First-principles data

At the r²SCAN level, Y2Ga3Si (Pmm2, no. 25) shows a bulk modulus B of 88 GPa.
At the r²SCAN level, SmNiO3 (Pnma, no. 62) shows a Curie temperature TC neglecting the 4f magnetic moments of 424 K, a mean-field ordering temperature excluding 4f moments of 663 K, a θCW without 4f moments of 663 K and a spin wave (SW) bandwidth WSW of 833 meV.